Simulation summary

Within MACE-MPA-0 (machine-learned potential), ScZnAlO4 [R3m] (uniaxial strain ∥ [0001]: +2.4%) is found to have a total energy per atom referenced to zero strain of 4.047 meV per atom and a uniaxial tensile stress (negative in compression) of 4.887 GPa.